Na9Ta2VTe12 in P3m1, trigonal by PBEsol (remark: doubtful: the cell and its end members may not have kept one structure) => energy of mixing from Na3VTe4 and Na3TaTe4 in the I-43m structure 0.952 meV/atom